DFT results

r2SCAN ΔSCF on r2SCAN+rVV10 geometries gives an N atom (in a molecule with no bond to the surface; bonded to H, N and C; donating an H bond to O) of intact adsorbed benzotriazole on α-cristobalite SiO2(101) with 2.4 OSiMe3 and 2.4 OH per nm² (coverage 0.61 per nm²) (remark: not checked against measurements; one of several forms of this termination) a core-level N 1s binding-energy shift (relative to N bonded to H, C and N in gaseous benzotriazole) of -0.91 eV, an initial-state part of the N 1s shift (relative to N bonded to H, C and N in gaseous benzotriazole) of 0.06 eV and a final-state (screening) part of the N 1s shift (relative to N bonded to H, C and N in gaseous benzotriazole) of -0.97 eV. r2SCAN ΔSCF on r2SCAN+rVV10 geometries gives an N atom (bonded to 2 H and C, and to Ru of the surface) of intact adsorbed (3-aminopropyl)triethoxysilane on clean Ru(0001) (coverage 0.63 per nm²) (remark: not checked against measurements) a core-level N 1s binding-energy shift (relative to N bonded to 2 H and C in gaseous APTES, after adding the adsorbate-free surface's work function) of 0.24 eV, an initial-state part of the N 1s shift (relative to N bonded to 2 H and C in gaseous APTES, after adding the adsorbate-free surface's work function) of 3.28 eV and a final-state (screening) part of the N 1s shift (relative to N bonded to 2 H and C in gaseous APTES, after adding the adsorbate-free surface's work function) of -3.04 eV. HSE06 ΔSCF on r2SCAN+rVV10 geometries predicts that an N atom (bonded to H and 2 C, and to Zn of the surface; donating an H bond to O) of intact adsorbed HNMe2 on hydroxylated wz-ZnO(0001) (5.6 μ-OH nm⁻²) (coverage 0.92 per nm²) (remark: not checked against measurements; the slab has an unscreened polarization field; a bond of the surface opens) has a N 1s BE shift relative to N bonded to H and 2 C in gaseous HNMe2 of -1.46 eV. HSE06 ΔSCF on r2SCAN+rVV10 geometries predicts that an N atom (in C2H6N; bonded to 2 C, and to Si of the surface) of the adsorbed product of the step Ti(NMe2)4 → Ti(NMe2)3* + NMe2* on clean Si(100)-p(2×2) surface with asymmetric dimers (coverage 0.85 per nm²) (remark: not checked against measurements; the product may have lower forms) has a N 1s core-level shift (CLS) referenced to N bonded to 2 C and Ti in a free Ti(NMe2)4 molecule of 0.41 eV. r2SCAN ΔSCF gives a defect pair of substitutional hafnium on the aluminum site and substitutional nitrogen on the oxygen site in alpha-aluminium oxide (charge 0, atom: N with 3 Al at 1.84 to 1.94 Å and 1 Hf at 2.01 Å, part of the defect) (remark: such values missed their lab check) a N 1s core-level shift with respect to N_O in the -1 charge state of 0.95 eV, an initial-state N 1s binding-energy shift with respect to the N_O defect with charge -1 of 1.26 eV and a final-state contribution to the N 1s core-level shift relative to N on the O site in charge state -1 of -0.31 eV. RPBE ΔSCF on r2SCAN+rVV10 geometries predicts that an N atom (in C8H24N4Ta; bonded to 2 C and Ta, and to Mo of the surface) of reacted Ta(NMe2)5 (split into C8H24N4Ta (on Mo and O) and C2H6N (on Mo)) on Mo(110) slab with a p(2×1) array of O adatoms in threefold-coordinated hollows (½ monolayer) (coverage 0.89 per nm²) (remark: not checked against measurements; other products may be lower) has a core-level N 1s binding-energy shift (relative to N bonded to 2 C and Ta in gaseous Ta(NMe2)5, a mean over 5 such atoms, after adding the adsorbate-free surface's work function) of 0.76 eV. RPBE ΔSCF on r2SCAN+rVV10 geometries gives an N atom (bonded to N) of intact adsorbed N2 on clean Co(0001) (coverage 1.19 per nm²) (remark: not checked against measurements) a N 1s XPS BE shift (ref. N bonded to N in N2 gas, adsorbate-free surface WF added) of -6.19 eV. HSE06 ΔSCF on r2SCAN+rVV10 geometries gives an N atom (bonded to 2 C and Si, and to Hf of the surface) of intact adsorbed SiMe2(NMe2)2 on bare monoclinic HfO2(001) (coverage 0.95 per nm²) (remark: not checked against measurements; the surface is metastable, as it has a lower form; a bond of the surface opens) a N 1s core-electron binding energy shift (ΔCEBE) from N with 2 C and one Si as bonded neighbors in an isolated Me2Si(NMe2)2 molecule of 1.42 eV.